Computed values

When the Sc_Hf–Ta_Hf pair in monoclinic hafnia [P2₁/c] (charge +1, spin 1/2, about C1 symmetry, nucleus: Sc with 7 O at 2.05 to 2.31 Å, part of the defect, 2.19 Å from the atom with the most spin) is calculated with DD-PBE0 on HSE06 geometries, the net spin within the atom's Voronoi cell is -0.010 electrons.

When Auᵢ in 4H-silicon carbide [P6₃mc] (4H polytype, charge +2, spin 1/2, about Cs symmetry, nucleus: Si with 4 C at 1.84 to 1.90 Å, 1 Au at 2.31 Å and 5 Si at 2.40 to 2.49 Å, part of the defect, 3.72 Å from the atom with the most spin) is calculated with hybrid DFT (HSE06), the net spin within the atom's Voronoi cell is 0.021 electrons, the atomic s spin population ρs (PAW sphere) is 0.002 electrons, the site-projected net spin of p character (PAW sphere) is 0.003 electrons and the atomic d spin population ρd (PAW sphere) is 0.002 electrons.

When Co_Zr in monoclinic zirconium dioxide (charge -2, spin 3/2, about C1 symmetry, nucleus: Zr with 7 O at 1.97 to 2.34 Å, 3.85 Å from the atom with the most spin) is calculated with PBEsol on HSE06 geometries, the net spin within the atom's Voronoi cell is 0.008 electrons.

When the Ga_Hf–Y_Hf pair in ordered Hf₀.₅Zr₀.₅O₂ [Pc] (polar orthorhombic phase, Hf and Zr in alternate (001) planes, charge -1, spin 1/2, about C1 symmetry, nucleus: Ga with 6 O at 1.95 to 2.10 Å, part of the defect, 1.95 Å from the atom with the most spin) is calculated with DD-PBE0 on HSE06 geometries (remark: a lower, rearranged state exists), the net spin within the atom's Voronoi cell is -0.011 electrons.